First-principles data

With r2SCAN+rVV10, we obtain for an AuSn(0001)/Au₂O₃(010) stack, coincidence cell 2 (remark: this method failed a lab check: work of separation) a work of separation of 2.62 J m⁻². Calculations on a RuAs₂(010)/CuGaS₂(101) stack with r2SCAN+rVV10 yield a work of separation of 0.638 J m⁻², a shortest distance across the interface of 2.25 Å and an interface dipole of -0.209 eV.